ZnInGaTe4 (I-4) was studied in PBEsol0 (remark: doubtful: it includes the strain energy of another functional's geometry), where its alloy formation enthalpy from the I-4 parent compounds ZnIn2Te4 and ZnGa2Te4 equals 2.428 meV per atom.